First-principles data

Q: What does HSE give for Cd₂PbZnSe₄ [I4̄2m, tetragonal]?
A: The volume is 29.7 Å³/atom.

Task: estimate the r2SCAN+rVV10 result for Ga₂Al₅P₄Sb₃ [R3m, rhombohedral] (+1.5% biaxial strain in the (11-20) plane).
Answer: volume 24.3 Å³/atom

Task: estimate the GGA-PBEsol result for Sr₂Mg₂SiGe [Pmc2₁, orthorhombic].
Answer: volume 24.9 Å³/atom

Q: What does HSE give for SnPbSi2CGe3 [Cm]?
A: The volume is 22.0 Å³/atom.